DFT results

compound; symmetry; functional; result
Be2LiN2Na; No. 41; DFT (r2SCAN); volume 10.8 Å³ per atom
CuS6Ta3; No. 193; r2SCAN+rVV10; calculated band gap 0.00 eV
AuF6FeK2; No. 225; DFT (r2SCAN); magnetisation μ0M in r2SCAN 0.00 T
NaRbS2Zn; No. 15; HSEsol; volume 24.9 Å³ per atom
chalcopyrite BCuS2; -; the RPA on the volume (on PBEsol's orbitals); volume by the RPA 14.10 Å³ per atom
FeNa2O3; No. 5; r2SCAN+U; net moment 0.00 μB per atom
GaO4V2; No. 141; r2SCAN+U; calculated least direct gap 0.38 eV
F2O4STh; No. 15; hybrid DFT (HSE06); calculated least direct gap 7.46 eV
BaGePt; No. 198; DFT (r2SCAN); "density 8.59 g/cm³; cohesive energy 4.89 eV/atom; states at Fermi level 0.21 per eV per atom"
BrOsTh; No. 194; r2SCAN+rVV10; "density 9.79 g/cm³; energy above competing phases 87 meV/atom; cohesive energy 6.43 eV/atom; states at Fermi level 0.61 per eV per atom"
Ac2CuO6Tc; No. 14; r2SCAN+rVV10; calculated least direct gap 0.75 eV
H5P3Si2; No. 146; hybrid DFT (HSE06); calculated band gap 4.26 eV